[DFT-LDA] RbPb2F5 in I4/mmm, tetragonal: electron band mass = 0.46 m_e
[r²SCAN] NaAgIn2Se4 in Aem2 (remark: doubtful: it includes the strain energy of another functional's geometry): total-energy difference E − E(ordered I-4) = 42.67 meV/atom
[r²SCAN] CrAl3 in I4/mmm, tetragonal, +2% uniaxial strain along [001] (remark: not the ground state; doubtful): orbital part of the moment on the most strongly magnetic element = -0.004 μB, energy difference ΔE with respect to the unstrained lattice = 3.467 meV/atom, uniaxial stress (+ tensile, − compressive) = 3.725 GPa
[r²SCAN+D3(BJ)] CuAgIrBr6 in R3, rhombohedral, +2.4% biaxial strain in the (0001) plane: perpendicular strain ε_⊥ along the (0001) normal = -2.297 %
[PET-OMat-S (machine-learned potential)] VNi4S4 in I-42m (remark: without LO-TO splitting): ω_max(Γ) = 454 cm⁻¹
[GGA-PBEsol] FrKLaAgCl6 in F-43m: calculated energy band gap = 3.26 eV
[r²SCAN] BaCa2Zn2Ga2 in R-3m, rhombohedral: N(E) within ~0.2 eV of E_F = 0.402 states/eV per atom
[r²SCAN] YCdAsO in P4/nmm, on the lattice of YZnAsO: electron band mass = 0.94 m_e
[r²SCAN] ZrIrSi in P2_1/m, monoclinic: shortest Ir nearest-neighbor distance = 2.432 Å
[GGA-PBEsol] TaNb2 in Cmmm: formation enthalpy = 0.00 eV per atom
[DFT-LDA] SrIrNi in Imma, orthorhombic: N(E) within ~0.2 eV of E_F = 0.756 states/eV per atom
[r²SCAN] NaAlSe2 in P-3m1: calculated direct gap E_g,dir = 2.902 eV